According to r²SCAN with HSE06 band edges, a film of YIr on Si(111) (remark: this method failed its lab check) has an n-SBH of 0.30 eV and a p-SBH of 0.82 eV.
According to r²SCAN+rVV10 with HSE06 band edges, InTe(100)/RuSi(100) (remark: this method failed a lab check: a barrier's change between two metals on one substrate) has an n-SBH of 0.43 eV and a p-SBH of 0.26 eV.
At the r²SCAN with HSE06 band edges level, a film of Ni₃B on InAlP₂(001) (remark: this method failed its lab check) shows an n-SBH of 1.11 eV and a p-SBH of 1.12 eV.
According to r²SCAN+rVV10 with HSE06 band edges, YbIn(100)/SmSF(001) (remark: this method failed a lab check: a barrier's change between two metals on one substrate; 4f levels left out) has an n-SBH of -0.47 eV and a p-SBH of 2.51 eV.
According to r²SCAN+rVV10 with HSE06 band edges, Im-3m Cr(110) on P42/nmc HfO2(100) (remark: this method failed a lab check: a barrier's change between two metals on one substrate) has an n-SBH of 1.11 eV and a p-SBH of 5.19 eV.
At the r²SCAN+rVV10 with HSE06 band edges level, CoSi₂(111)/monoclinic HfO₂(10-1) (remark: this method failed a lab check: a barrier's change between two metals on one substrate) shows an n-SBH of 1.68 eV and a p-SBH of 3.98 eV.
According to r²SCAN+rVV10 with HSE06 band edges, MoP(10-11)/KNO₃(11-20) (remark: this method failed a lab check: a barrier's change between two metals on one substrate) has an n-SBH of 0.63 eV and a p-SBH of 4.42 eV.
At the r²SCAN+rVV10 with HSE06 band edges level, the GaN(11−20)–Pd(111) interface shows an n-SBH of 1.61 eV. As measured, Pd on GaN has a Schottky barrier for electrons of 0.92 eV (n-type).